Computed values

DFT-PBEsol predicts that CoPdFeNi [#157] (remark: doubtful: it includes the strain energy of another functional's geometry) has an energy of mixing ΔE_mix (reference states: NiFe₂Co and NiPd₂Co, both in space group P6̄m2) of -29.14 meV per atom.